Calculated properties

r2SCAN meta-GGA gives monoclinic iron chromium sulfide(010) in C2/m (t_film = 6.2 Å) (remark: doubtful: the reference from which the result counts may be unsound) a surface formation energy of 0.0 J/m^2.

HSE06 hybrid DFT predicts that tetragonal Sc2SnO2 in I4/mmm has a calculated bandgap energy of 0.0 eV.

LAK predicts that a neutral V vacancy in V6IrAl in Pm-3 (32-atom cell, from the pure elements) (remark: doubtful: it includes the strain energy of another functional's geometry) has a ΔEf of 3.0 eV.

SevenNet-0 (machine-learned potential) gives Ga substituting for In in Nb3In in P4/mmm (1 in 8) a substitutional energy of -0.5 eV.

r2SCAN meta-GGA gives rhombohedral GeSi7 in R-3m an a of 4.906 angstrom and a lattice parameter c of 24.82 angstrom.

HSE06 hybrid DFT gives rhombohedral La4HfTi2O12 in R-3 a density of 7.042 g/cm³, a mean distance to the closest neighbouring atom of 2.056 angstrom, an a of 5.617 angstrom, a lattice parameter c of 26.46 angstrom, a mean bond length at the Ti site for 6-fold coordination of 1.977 angstrom and a mean bond length at the Hf site for 6-fold coordination of 2.052 angstrom.

r2SCAN meta-GGA gives a Hf-on-Ta substitution (Hf_Ta) in triclinic Ta2Mo9 in P-1 (1 in every 6 substituted) an a of 3.178 angstrom, a lattice parameter b of 7.109 angstrom, a lattice parameter c of 8.264 angstrom, an average distance from the impurity site to the 8 nearest atoms of 2.809 angstrom and a ΔV_atom/V_atom of 0.474 %.

r2SCAN meta-GGA predicts that a neutral Ti-on-Ni antisite defect (Ti_Ni) in tetragonal TiNi2Cu in P4/mmm (supercell size: 32 atoms) has a D(E) averaged from about 0.4 eV below to about 0.4 eV above EF of 0.523 states/eV per atom, a spin polarisation in the vicinity of the Fermi level of 12.29 %, a total magnetization of the cell of 3.418 μ_B and a maximum site-projected spin moment of 1.066 μ_B.

HSE06 hybrid DFT gives cubic RhBiS in P213 a calculated largest gap near EF of 0.919 eV and a calculated ε(lowest unoccupied) − ε(highest occupied) of 0.919 eV.

DFT (PBEsol) predicts that orthorhombic Ta3Nb2Fe in Cmmm has a net magnetization of 0.0 μ_B/atom.

DFT (PBEsol) gives a neutral vacant Cu site (Va_Cu) in orthorhombic AuAgCu2 in Pmmm (32-atom simulation cell, with respect to the elemental phases) a ΔEf of 0.6 eV.

HISS gives tetragonal B4P2AsSb in P-4m2 a calculated largest gap near EF of 1.675 eV and a calculated ε(lowest unoccupied) − ε(highest occupied) of 1.675 eV.

r2SCAN+rVV10 predicts that tetragonal LaNiSiN in P4/nmm has a ΔEf of -1.2 eV/atom.

r2SCAN meta-GGA predicts that a neutral Pd vacancy (next to 6 Bi) in BaPd2Bi3 in R-3m (24-atom cell) has a mean outward NN displacement Δr around the defect of 0.023 angstrom and a largest displacement magnitude among host-lattice atoms of 0.031 angstrom.

r2SCAN+D3(BJ) predicts that monoclinic TeSe3O8 in Pm has an average volume per atom of 14 Å^3/atom.

r2SCAN meta-GGA predicts that orthorhombic BaPtNiAl5(010) in Imm2 (t_film = 14.4 Å) has a surface formation energy of 1.2 J/m^2.